compound & system & functional & remark & Bader charge on Ir in the ground state [e] & Q$_{Bader}$ of Ir (final state, incl. core-hole charge) [e] \\
\hline
Ir(111), with a quarter layer of O in fcc hollows (2×2) & surface Ir atom (bonded to 9 Ir, and to C of the adsorbate; 1.1 Å below the adsorbate-free surface's top heavy atom; one of 2 alike) beside reacted InMe3 (split into CH3In (on Ir) and 2 × CH3 (on Ir)), coverage 0.98 per nm² & r²SCAN on r²SCAN+rVV10 geometries & other products may be lower & 0.09 & -0.10 \\